compound  space group  case  method  result
Sc₃B₅As₈  Pm  -  DFT (r2SCAN)  density of states N(E) averaged over approximately E_F ± 0.4 eV 0.218 states/eV per atom
Ga₄TeSeS₂  Amm2  -  DFT-PBEsol  atomic volume 22.2 Å3/atom
BeCdZnS₃  P3m1  -  GLLB-SC  electron effective mass 0.23 m0
Mg₂SnSiN₄  I4̄  ε_biax = +3% in the (001) plane  DFT-PBEsol  atomic volume 12.4 Å3/atom